Cu2In2PdPtZr2 (P-4m2), neutral zirconium-on-palladium antisite defect (ZrPd), 32-site supercell / r²SCAN / mean density of states in a window of roughly ±0.4 eV centred on EF: 0.517 states/eV per atom
K2NbSnO6 (Fm-3m), V substituting for Nb, 1 in 4 / r²SCAN / mean density of states in a window of roughly ±0.4 eV centred on EF: 0.376 states/eV per atom / spin polarization around the Fermi energy: -56.24 % / net spin magnetisation per cell: 3.945 μ_B / maximum site-projected spin moment: 0.308 μ_B
CaC2-type C2Y, fluorine-on-carbon substitution (FC), site fraction 1/16 / HSE / mean density of states in a window of roughly ±0.4 eV centred on EF: 0.191 states/eV per atom
FeIr2 (P-3m1) / r²SCAN / mean density of states in a window of roughly ±0.4 eV centred on EF: 0.925 states/eV per atom / spin polarization around the Fermi energy: -5.25 % / maximum site-projected spin moment: 3.051 μ_B
AgF5Fr (C2/m), neutral missing fluorine atom (VF) (site 2 of 3), 28-site supercell / HSE (remark: doubtful) / mean density of states in a window of roughly ±0.4 eV centred on EF: 0.136 states/eV per atom
PZr (R3m), arsenic-on-phosphorus substitution (AsP) (site 2 of 2), site fraction 1/14 / r²SCAN / mean density of states in a window of roughly ±0.4 eV centred on EF: 0.279 states/eV per atom
Co5Fe4Ni7 (P2/m) / HISS / mean density of states in a window of roughly ±0.4 eV centred on EF: 0.230 states/eV per atom / spin polarization around the Fermi energy: -11.67 % / maximum site-projected spin moment: 3.480 μ_B
C6Ca (P63/mmc) / TPSS / mean density of states in a window of roughly ±0.4 eV centred on EF: 0.216 states/eV per atom